Formula  Symmetry  System  Method  Result  lab value
NaSb2Te4  R-3m  -  r2SCAN+rVV10  density 5.82 g/cm³; energy above competing phases 36 meV/atom; cohesive energy 2.71 eV/atom; states at Fermi level 0.38 per eV per atom  -
schafarzikite-type zinc antimonite  -  -  r2SCAN  density 5.68 g/cm³; energy above competing phases -8 meV/atom; cohesive energy 4.04 eV/atom  -
Ba3Zr2O7  I4/mmm  -  r2SCAN  density 6.07 g/cm³; energy above competing phases -1 meV/atom; cohesive energy 6.57 eV/atom  -
NaAl2Ge2  P63/mmc  -  r2SCAN  density 3.42 g/cm³; energy above competing phases 30 meV/atom; cohesive energy 3.33 eV/atom; states at Fermi level 0.34 per eV per atom  -
Cu2MgSnS4  I-4  -  r2SCAN+rVV10  density 4.06 g/cm³; energy above competing phases 30 meV/atom; cohesive energy 3.96 eV/atom  -
Y4As3  R-3m  -  optB86b-vdW  density 5.24 g/cm³; energy above competing phases 53 meV/atom; states at Fermi level 0.36 per eV per atom  -
hexagonal magnesium diboride  -  -  r2SCAN+rVV10  density 2.67 g/cm³; energy above competing phases -34 meV/atom; cohesive energy 4.99 eV/atom; states at Fermi level 0.22 per eV per atom  density = 2.63 g/cm³ (X-ray density), cohesive energy = 323.3 kcal/mol (derived from formation enthalpy at 298 K)
Ba2LuIrO6  Fm-3m  -  r2SCAN  density 8.62 g/cm³; energy above competing phases -32 meV/atom; cohesive energy 5.89 eV/atom; states at Fermi level 0.30 per eV per atom  -
AgZnInS3  Cm  -  r2SCAN+rVV10  density 4.73 g/cm³; energy above competing phases 20 meV/atom; cohesive energy 3.46 eV/atom  -
Ti3InO  Pm-3m  -  r2SCAN  density 6.14 g/cm³; energy above competing phases 52 meV/atom; cohesive energy 5.10 eV/atom; states at Fermi level 0.64 per eV per atom  -
InZr2Te4  C2/m  -  r2SCAN  density 5.63 g/cm³; energy above competing phases 34 meV/atom; cohesive energy 4.15 eV/atom; states at Fermi level 0.39 per eV per atom  -
Ba2Sc2O5  Pbam  -  r2SCAN  density 5.24 g/cm³; energy above competing phases 18 meV/atom; cohesive energy 6.35 eV/atom  -
Tl2Ca3I8  R-3m  -  r2SCAN+rVV10  density 4.49 g/cm³; energy above competing phases 32 meV/atom; cohesive energy 3.22 eV/atom  -
MgHf4N5  C2/m  -  r2SCAN  density 11.83 g/cm³; energy above competing phases 33 meV/atom; cohesive energy 6.97 eV/atom; states at Fermi level 0.22 per eV per atom  -
SrIrSn2  Cmcm  non-spin-polarized  r2SCAN+rVV10  density 8.98 g/cm³; cohesive energy 4.74 eV/atom; states at Fermi level 0.405 per eV per atom  -
Fe3Co4Ge  P4/mmm  -  OFR2  density 8.76 g/cm³; states at Fermi level 0.55 per eV per atom  -
Bi3ScS6  R-3  -  r2SCAN+rVV10  density 5.51 g/cm³; energy above competing phases 62 meV/atom; cohesive energy 3.86 eV/atom  -
Cu3AsSe4  Pmn21  -  r2SCAN+rVV10  density 5.73 g/cm³; energy above competing phases 7 meV/atom; cohesive energy 3.45 eV/atom  Cu3AsSe4 (I-42m): density = 5.61 g/cm³
ordered MoTe1.5Se0.5  P3m1  -  rev-vdW-DF2  density 7.52 g/cm³; energy above competing phases 19 meV/atom  -
NbSe5  Cmcm  -  r2SCAN  density 5.15 g/cm³; energy above competing phases 71 meV/atom; cohesive energy 3.66 eV/atom; states at Fermi level 0.24 per eV per atom  -
NaSr3IrO6  R-3c  -  r2SCAN  density 6.17 g/cm³; energy above competing phases -66 meV/atom; cohesive energy 5.09 eV/atom; states at Fermi level 0.08 per eV per atom  -
zinc thioaluminate (ZnAl2S4)  Fd-3m  -  rev-vdW-DF2  density 3.25 g/cm³; energy above competing phases -39 meV/atom  density = 3.3 g/cm³ (spinel)
HP-bismuth trioxide  -  -  r2SCAN+rVV10  density 9.99 g/cm³; energy above competing phases 27 meV/atom; cohesive energy 4.05 eV/atom  Bi2O3 (P21/c): cohesive energy = 1735.6 kJ/mol (298.15 K, enthalpy of atomisation at 298 K); Bi2O3 (phase not stated): density = 9.044 g/cm³ (from fused basic nitrate)
HgZn4Se5  R3m  -  r2SCAN+rVV10  density 6.02 g/cm³; energy above competing phases 24 meV/atom; cohesive energy 2.79 eV/atom  -
K2Pd3Se4  Fddd  -  r2SCAN+rVV10  density 5.30 g/cm³; energy above competing phases -33 meV/atom; cohesive energy 3.67 eV/atom  -
body-centered tetragonal tin  I4/mmm  -  r2SCAN  density 7.22 g/cm³; energy above competing phases 241 meV/atom; states at Fermi level 0.50 per eV per atom  Sn (β, white, I41/amd): density = 7.298 g/cm³ (298 K)
half-Heusler FeTiTe  -  -  r2SCAN  density 7.70 g/cm³; energy above competing phases 150 meV/atom; cohesive energy 4.28 eV/atom  -
Cd5OS4  I-4m2  -  r2SCAN  density 5.07 g/cm³; energy above competing phases 48 meV/atom; cohesive energy 2.85 eV/atom  -
Mn2Ge3O8  P4332  -  r2SCAN+U  density 5.13 g/cm³; energy above competing phases 18 meV/atom  -
Er4Pd7Ga6  Im-3m  -  r2SCAN  density 10.10 g/cm³; energy above competing phases 1 meV/atom; states at Fermi level 0.47 per eV per atom  -
In2GeTe  I-42d  -  r2SCAN  density 5.45 g/cm³; energy above competing phases -9 meV/atom; cohesive energy 2.99 eV/atom  -
zirconium nitride fluoride (ZrNF)  P21/c  -  r2SCAN+rVV10  density 5.47 g/cm³; energy above competing phases -89 meV/atom; cohesive energy 6.78 eV/atom  -